DFT results

IrBi2 (space group C2/m) by SevenNet-l3i5 (machine-learned potential) → atomic volume 26 A^3/atom
RuIr2Co (space group Cm), (010) surface, 4.0 Å film by PBEsol → average nearest-neighbor distance ⟨dNN⟩ 2.435 Å, slab thickness d between the centres of the outermost atoms 2.525 Å, shortest nearest-neighbor distance 2.282 Å
trigonal PdPtSb2(10-10) (space group P-3m1, No. 164), slab thickness = 3.6 Å by rev-vdW-DF2 → average DOS within approximately ±0.2 eV of the Fermi level 0.937 states/eV per atom
tetragonal K3In2Br5(110) (space group I4/mmm, No. 139), slab thickness = 9.8 Å by HSE06 → valence band maximum below the vacuum level 5.1 eV
La3Y2Sc4Ga6 (space group F222) by PET-MAD-S 1.6 (machine-learned potential) → polycrystalline transverse sound velocity 2.153 km/s, elastic-constant Debye temperature TD 244.8 K
tetragonal V2Sn (space group I4/mmm, No. 139) by MS0 → average DOS within approximately ±0.2 eV of the Fermi level 0.638 states/eV per atom, mean carrier speed at the Fermi energy 3.239 10⁵ m/s
monoclinic LaMoO4 (space group C2/c, No. 15) by PBEsol+DMFT → largest persistent d-electron local moment in the paramagnet 0.858 μB, largest instantaneous d-shell moment m_inst 1.644 μB, quasiparticle mass enhancement factor m*/mb 3.479
InSn2 (space group I4/mmm), (001) surface, 14.7 Å film by r²SCAN+rVV10+SOC → surface energy σ 0.5 J/m2
rhombohedral Ag2TcI6 (space group R-3, No. 148), freestanding sheet, 2 layers thick by r2SCAN → calculated E_gap 0.0 eV
tetragonal Pt4Cu(110) (space group I4/m, No. 87), slab thickness = 12.9 Å by HSE06 → calculated E_gap 0.0 eV
Cu3Au-type Ni3In, As-for-In substitution, substituted fraction x = 1/8 by r2SCAN (remark: doubtful: it includes the strain energy of another functional's geometry) → substitution energy E_sub -0.4 eV
monoclinic Mg2SnGeO6 (space group C2/m, No. 12) by DD-RSH-CAM → calculated E_gap 5.7 eV
hexagonal CsRbNaAs (space group P63mc, No. 186) by HSEsol (remark: doubtful: it includes the strain energy of another functional's geometry) → mixing enthalpy with respect to P63/mmc Rb2NaAs and P63/mmc Cs2NaAs 5.787 meV atom⁻¹
rhombohedral Y2VIr3 (space group R-3m, No. 166) by HSE06 → calculated E_gap 0.0 eV
monoclinic EuTaO4 (space group C2/c, No. 15), neutral native Eu interstitial, simulation box of 24 atoms by PBEsol → largest host-atom relaxation distance 0.258 Å
orthorhombic Hf2WIrO8 (space group Cmmm, No. 65), neutral O vacancy (next to 2 Hf and 1 Ir), 24-atom host supercell, chemical potentials taken from the elemental phases by r²SCAN+D3(BJ)-ATM → defect formation energy 4.7 eV
hexagonal Nb4AlGeC2 (space group P-6m2, No. 187) by HISS → bulk elastic modulus 212 GPa
Zr2TaSe6, sheet by PBEsol → work function 5.1 eV
trigonal BaTiSe3(11-20) (space group P3m1, No. 156), slab thickness = 4.5 Å by MS2 → valence band maximum below the vacuum level 5.2 eV
Ti3Ir2NiIn2Al, (010)-oriented film, film thickness ~13 Å, plane indexed on the ordered lattice, Mg replacing the outermost In atoms by GAM (remark: doubtful: the average over energy may be far from the value at the Fermi level itself, and can even change the other way) → average DOS within approximately ±0.2 eV of the Fermi level 0.940 states/eV per atom
tetragonal CaNi4Sb2 (space group P42/mnm, No. 136) by PBEsol → calculated E_gap 0.0 eV
orthorhombic NbW2Mo (space group Immm, No. 71) by PBEsol → calculated E_gap 0.0 eV
cubic CaPd7 (space group Fm-3m, No. 225), Au-for-Pd substitution (next to 12 Pd), substituted fraction x = 1/28 by PBEsol → average DOS within approximately ±0.4 eV of the Fermi level 1.131 states/eV per atom
hexagonal FeGe, Ta-for-Ge substitution (site 2 of 2), substituted fraction x = 1/18 by r2SCAN → average DOS within approximately ±0.4 eV of the Fermi level 0.589 states/eV per atom, spin polarization near the Fermi level -6.81 %, cell spin magnetic moment 35.12 μB, maximum site-projected spin moment 2.171 μB